First-principles data

crystal  symmetry  case  functional  remark  result  experiment
Rb₃CuO₂  R-3c, rhombohedral  shear strain of +2.25% between the [0001] and [11-20] directions  DFT (PBE)  doubtful  shear stress 0.207 GPa  -
WS₂  I-42d, tetragonal  -  HSE06 hybrid DFT  doubtful: the step to a band edge, which was taken from another method's bands, may not hold here  calculated band gap 0.00 eV  WS2 (phase not stated): band gap = 1.35 eV (298 K, bulk)
Bi₄O₄Cl₃Br  Amm2, orthorhombic  +1.5% equibiaxial strain in (001)  PBE+D3(BJ)  -  volume 19.4 Å³ per atom  -
H₂ZrMoO₆  R-3, rhombohedral  -  SevenNet-l3i5 (machine-learned potential)  -  volume 9.4 Å³ per atom  -
ordered W₀.₅Mo₀.₅Se₂  -  nanosheet  DFT (PBE)  -  ionization energy 5.21 eV  -
Ti2VTa2C5  R-3m  -0.75% biaxial strain in the (0001) plane  DFT (PBEsol)  doubtful: the k-mesh, or the interpolation on it, may be too coarse  density of states within about 0.2 eV of the Fermi level 0.327 states/eV per atom  -
AlGaO3  R3c  +1.2% biaxial strain in the (0001) plane  SevenNet-l3i5 (machine-learned potential)  -  energy relative to the unstrained cell 3.983 meV/atom; mean in-plane stress, positive in tension 5.588 GPa  -
CsCaI2Br  Pmmm  +2% biaxial strain in the (001) plane  GW (G0W0 from LDA)  -  calculated band gap 5.46 eV  -